Experimentally, MnO (Fm-3m) has an ordered moment of 4.58 μB (for Mn). r2SCAN predicts that wurtzite MnO (space group P63mc) has a site magnetic moment (max.) of 3.88 μ_B, a μ0M of 0.00 T and a FM stabilisation energy against the most favourable competing order of -225 meV per magnetic atom.
HSE06 gives tetragonal lithium cobalt arsenate (space group I-42d) a site magnetic moment (max.) of 2.61 μ_B and a μ0M of 0.00 T.